compound; case; functional; remark; Fermi-contact hyperfine coupling a for silicon-29 [MHz]; ²⁹Si dipolar hyperfine coupling T (A∥ = a_iso + 2T) [MHz]
Si; Ru in an interstitial position, charge 0, spin 1, about Td symmetry, nucleus: Si with 4 Si at 2.36 Å, 6.08 Å from the atom with the most spin, mean of 24 alike; PBEsol on HSE06 geometries; the isotropic part lacks core polarization; -1.88; -0.44